crystal	system	functional	remark	result
polar orthorhombic (space group No. 29, Pca2_1) Hf$_{0.5}$Zr$_{0.5}$O$_2$ containing V on 12.5% of cation sites and compensating cation-site vacancies on 3.12% of cation sites	cell and ions relaxed to zero stress, single Zr$_{14}$Hf$_{13}$V$_4$O$_{64}$ SQS cell, single-domain state, 1 along the long axis, 3 along P measured from the fluorite phase	DFT-HSE06	not checked against measurements; the polar phase is strongly distorted	piezoelectric coefficient e$_{33}$ -1.68 C/m²; piezoelectric coefficient e$_{31}$ -2.27 C/m²; piezoelectric coefficient e$_{32}$ -1.19 C/m²; piezoelectric coefficient e$_{15}$ -0.36 C/m²; piezoelectric coefficient e$_{24}$ 0.36 C/m²
polar Pca2₁ phase of HfO$_2$ with 12.5 cat.% Sm and compensating vacancies on 3.12% of O sites	cell and ions relaxed to zero stress, single Hf$_{28}$Sm$_4$O$_{62}$ SQS cell, single-domain state, 1 along the long axis, 3 along P measured from the fluorite phase	r2SCAN+rVV10	not checked against measurements	piezoelectric coefficient e$_{33}$ -0.91 C/m²; piezoelectric coefficient e$_{31}$ -0.36 C/m²; piezoelectric coefficient e$_{32}$ -1.12 C/m²; piezoelectric coefficient e$_{15}$ 0.19 C/m²; piezoelectric coefficient e$_{24}$ 0.65 C/m²
wurtzite-structure Al$_{0.75}$Sc$_{0.25}$N with 33.3% of its cation sites occupied by Ga	zero external stress, random alloy modelled by one Al$_{20}$Ga$_{16}$Sc$_{12}$N$_{48}$ SQS, no domain walls	DFT-r2SCAN	not checked against measurements	piezoelectric coefficient e$_{33}$ 1.76 C/m²; piezoelectric coefficient e$_{31}$ -0.60 C/m²; piezoelectric coefficient e$_{15}$ -0.26 C/m²; e31,f -1.40 C/m²
gallium- and lanthanum-codoped wurtzite AlN, with 16.7% and 16.7% of cation sites occupied, respectively	zero external stress, random alloy modelled by one Al$_{32}$Ga$_8$La$_8$N$_{48}$ SQS, no domain walls	r2SCAN+rVV10	not checked against measurements	piezoelectric coefficient e$_{33}$ 1.17 C/m²; piezoelectric coefficient e$_{31}$ -0.53 C/m²; piezoelectric coefficient e$_{15}$ -0.52 C/m²; e31,f -0.91 C/m²
wurtzite Al0.83Sc0.17N with Lu on 16.7% of the cation sites	stress-free, one quasi-random Al32Sc8Lu8N48 cell, single domain	DFT (LDA)	not checked against measurements	piezoelectric coefficient e$_{33}$ 2.52 C/m²; piezoelectric coefficient e$_{31}$ -0.77 C/m²; piezoelectric coefficient e$_{15}$ -0.30 C/m²; e31,f -2.44 C/m²
wurtzite-structure GaN with 16.7% of its cation sites occupied by In	(0001) film, 0% biaxial strain, one Ga$_{40}$In$_8$N$_{48}$ SQS, single-domain	DFT-PBEsol	not checked against measurements	piezoelectric coefficient e$_{33}$ 0.84 C/m²; piezoelectric coefficient e$_{31}$ -0.46 C/m²; piezoelectric coefficient e$_{15}$ -0.32 C/m²; e31,f -0.69 C/m²
polar Pca2₁ phase of Hf$_{0.5}$Zr$_{0.5}$O$_2$ with 3.12 cat.% Mg and compensating vacancies on 1.56% of O sites	(001)-oriented film, ε = -1% (biaxial), one Zr$_{16}$Hf$_{15}$MgO$_{63}$ special quasirandom structure, monodomain, x1 along the long cell axis, x3 along P referenced to fluorite	r2SCAN+rVV10	not checked against measurements	piezoelectric coefficient e$_{33}$ -1.00 C/m²; piezoelectric coefficient e$_{31}$ -0.93 C/m²; piezoelectric coefficient e$_{32}$ -1.57 C/m²; piezoelectric coefficient e$_{15}$ -0.10 C/m²; piezoelectric coefficient e$_{24}$ 0.75 C/m²
polar Pca2₁ phase of HfO$_2$ with 6.25 cat.% Pb and compensating vacancies on 3.12% of O sites	cell and ions relaxed to zero stress, single Hf$_{30}$Pb$_2$O$_{62}$ SQS cell, single-domain state, 1 along the long axis, 3 along P measured from the fluorite phase	DFT-HSE06	not checked against measurements	piezoelectric coefficient e$_{33}$ -1.17 C/m²; piezoelectric coefficient e$_{31}$ -1.90 C/m²; piezoelectric coefficient e$_{32}$ -1.57 C/m²; piezoelectric coefficient e$_{15}$ -0.34 C/m²; piezoelectric coefficient e$_{24}$ 0.45 C/m²
polar Pca2₁ phase of Hf$_{0.5}$Zr$_{0.5}$O$_2$ with 3.12 cat.% Sr and compensating vacancies on 1.56% of O sites	(001)-oriented film, ε = 0% (biaxial), one Zr$_{16}$Hf$_{15}$SrO$_{63}$ special quasirandom structure, monodomain, x1 along the long cell axis, x3 along P referenced to fluorite	DFT-r2SCAN	not checked against measurements	piezoelectric coefficient e$_{33}$ -1.32 C/m²; piezoelectric coefficient e$_{31}$ -1.70 C/m²; piezoelectric coefficient e$_{32}$ -1.71 C/m²; piezoelectric coefficient e$_{15}$ -0.30 C/m²; piezoelectric coefficient e$_{24}$ 0.60 C/m²
Ce-substituted Pca2₁ Hf$_{0.25}$Zr$_{0.75}$O$_2$, 3.12% of cation sites	cell and ions relaxed to zero stress, single Zr$_{24}$Hf$_7$CeO$_{64}$ SQS cell, single-domain state, 1 along the long axis, 3 along P measured from the fluorite phase	DFT-HSE06	not checked against measurements	piezoelectric coefficient e$_{33}$ -1.43 C/m²; piezoelectric coefficient e$_{31}$ -1.97 C/m²; piezoelectric coefficient e$_{32}$ -1.72 C/m²; piezoelectric coefficient e$_{15}$ -0.31 C/m²; piezoelectric coefficient e$_{24}$ 0.62 C/m²
ZrO$_2$ (polar orthorhombic, No. 29) doped with Mg and Nb on 3.12% and 6.25% of the cation sites respectively	cell and ions relaxed to zero stress, single Zr$_{29}$Nb$_2$MgO$_{64}$ SQS cell, single-domain state, 1 along the long axis, 3 along P measured from the fluorite phase	DFT-PBEsol	not checked against measurements	piezoelectric coefficient e$_{33}$ -1.59 C/m²; piezoelectric coefficient e$_{31}$ -1.82 C/m²; piezoelectric coefficient e$_{32}$ -1.86 C/m²; piezoelectric coefficient e$_{15}$ -0.29 C/m²; piezoelectric coefficient e$_{24}$ 0.81 C/m²
ZnO (wurtzite), Hf content 4.17% of cation sites, compensating cation vacancies 4.17% of cation sites	zero external stress, random alloy modelled by one Zn$_{44}$Hf$_2$O$_{48}$ SQS, no domain walls	DFT (LDA)	not checked against measurements	piezoelectric coefficient e$_{33}$ 1.14 C/m²; piezoelectric coefficient e$_{31}$ -0.64 C/m²; piezoelectric coefficient e$_{15}$ -0.50 C/m²; e31,f -1.31 C/m²
polar orthorhombic (Pca21) HfO2 with Nb on 3.12% of the cation sites and N on 1.56% of the anion sites	stress-free, one quasi-random Hf31NbO63N cell, single domain, axis 1 the long one and 3 along the polarization as counted from fluorite	DFT (LDA)	not checked against measurements	piezoelectric coefficient e$_{33}$ -1.43 C/m²; piezoelectric coefficient e$_{31}$ -1.38 C/m²; piezoelectric coefficient e$_{32}$ -1.42 C/m²; piezoelectric coefficient e$_{15}$ -0.20 C/m²; piezoelectric coefficient e$_{24}$ 0.75 C/m²
polar Pca2₁ phase of Hf$_{0.5}$Zr$_{0.5}$O$_2$ with 6.25 cat.% Y and compensating vacancies on 1.56% of O sites	(111)-oriented film, ε = +2% (biaxial), one Hf$_{15}$Zr$_{15}$Y$_2$O$_{63}$ special quasirandom structure, monodomain, x1 along the long cell axis, x3 along P referenced to fluorite	r2SCAN+rVV10	not checked against measurements	piezoelectric coefficient e$_{33}$ -1.33 C/m²; piezoelectric coefficient e$_{31}$ -2.12 C/m²; piezoelectric coefficient e$_{32}$ -1.86 C/m²; piezoelectric coefficient e$_{15}$ -0.31 C/m²; piezoelectric coefficient e$_{24}$ 0.70 C/m²
zinc- and titanium-codoped wurtzite Al$_{0.75}$Sc$_{0.25}$N, with 8.33% and 8.33% of cation sites occupied, respectively	zero external stress, random alloy modelled by one Al$_{28}$Sc$_{12}$Ti$_4$Zn$_4$N$_{48}$ SQS, no domain walls	DFT-r2SCAN	not checked against measurements	piezoelectric coefficient e$_{33}$ 2.30 C/m²; piezoelectric coefficient e$_{31}$ -0.62 C/m²; piezoelectric coefficient e$_{15}$ -0.22 C/m²; e31,f -1.97 C/m²
wurtzite-structure ZnO with 25% of its cation sites occupied by Cd	(0001) film, +2% biaxial strain, one Zn$_{36}$Cd$_{12}$O$_{48}$ SQS, single-domain	DFT (LDA)	not checked against measurements; the gap is narrow, which makes responses unsure	piezoelectric coefficient e$_{33}$ 1.76 C/m²; piezoelectric coefficient e$_{31}$ -0.54 C/m²; piezoelectric coefficient e$_{15}$ -0.47 C/m²; e31,f -1.75 C/m²